Relaxed structures from a DFT study of a free-standing 1.96 nm thick (111) film of Al2Sc (Fd-3m); 17 atomic layers, both faces Al-terminated and cut 1.64 Å above the next Sc layer

They can include metastable forms, forms that only their symmetry keeps from distorting, and reference structures, such as a clean host or a free molecule. Many lattices were held, and may come from another functional.

A film (19 Al and 8 Sc atoms), relaxed in PBEsol:
27
Lattice="5.3436 0 0 2.6718 4.6277 0 0 0 32.5" pbc="T T F"
Al 4.026 2.324 7.599
Al 6.662 2.324 7.599
Al 5.344 4.607 7.599
Sc 0 0 9.059
Al 2.672 1.543 9.733
Sc 5.344 3.085 10.335
Al 1.339 0.773 11.914
Al 4.005 0.773 11.914
Al 2.672 3.082 11.914
Sc 5.344 3.085 13.539
Al 0 0 14.082
Sc 2.672 1.543 14.63
Al 5.344 1.543 16.25
Al 4.008 3.856 16.25
Al 6.679 3.856 16.25
Sc 2.672 1.543 17.87
Al 5.344 3.085 18.418
Sc 0 0 18.961
Al 2.672 0.003 20.586
Al 1.339 2.312 20.586
Al 4.005 2.312 20.586
Sc 0 0 22.165
Al 2.672 1.543 22.767
Sc 5.344 3.085 23.441
Al 1.318 0.761 24.901
Al 4.026 0.761 24.901
Al 2.672 3.106 24.901

A film (19 Al and 8 Sc atoms), relaxed in r2SCAN:
27
Lattice="5.3436 0 0 2.6718 4.6277 0 0 0 32.5" pbc="T T F"
Al 4.024 2.324 7.545
Al 6.663 2.324 7.545
Al 5.344 4.608 7.545
Sc 0 0 9.005
Al 2.672 1.543 9.686
Sc 5.344 3.085 10.295
Al 1.339 0.773 11.883
Al 4.005 0.773 11.883
Al 2.672 3.081 11.883
Sc 5.344 3.085 13.513
Al 0 0 14.067
Sc 2.672 1.543 14.621
Al 5.344 1.543 16.25
Al 4.008 3.856 16.25
Al 6.679 3.856 16.25
Sc 2.672 1.543 17.879
Al 5.344 3.085 18.433
Sc 0 0 18.987
Al 2.672 0.004 20.617
Al 1.339 2.312 20.617
Al 4.005 2.312 20.617
Sc 0 0 22.205
Al 2.672 1.543 22.814
Sc 5.344 3.085 23.495
Al 1.319 0.762 24.955
Al 4.024 0.762 24.955
Al 2.672 3.104 24.955
